compound; symmetry; system; functional; superconducting temperature by anisotropic Eliashberg theory in r2SCAN, with any correction for spin-orbit coupling [K]
Pd6PH2; P2221; -; anisotropic Eliashberg theory in r²SCAN; 0.1
LiBe; Fd-3m; spin-orbit: if heavy; anisotropic Eliashberg theory in r²SCAN; 4.3
Sc2CuSi3; No. 187; spin-orbit: if heavy; anisotropic Eliashberg theory in r²SCAN; 0.4
trigonal BaSi2; P-3m1; spin-orbit: if heavy; anisotropic Eliashberg theory in r²SCAN; 0.1
ScTi3N3; No. 8; spin-orbit: if heavy; anisotropic Eliashberg theory in r²SCAN; 0.3
CoRu3B6; No. 156; spin-orbit: if heavy; anisotropic Eliashberg theory in r²SCAN; 0.1
Li2Zr3N4; R-3m; spin-orbit: if heavy; anisotropic Eliashberg theory in r²SCAN; 18.9
Ca2N; No. 166; -; anisotropic Eliashberg theory in r²SCAN; 0.0
NiAlSi; No. 131; spin-orbit: if heavy; anisotropic Eliashberg theory in r²SCAN; 0.0
Ti3NbC2N2; No. 123; spin-orbit: if heavy; anisotropic Eliashberg theory in r²SCAN; 9.0
In5O2; No. 164; spin-orbit: if heavy; anisotropic Eliashberg theory in r²SCAN; 4.9
Ti4CN3; R-3m; -; anisotropic Eliashberg theory in r²SCAN; 6.4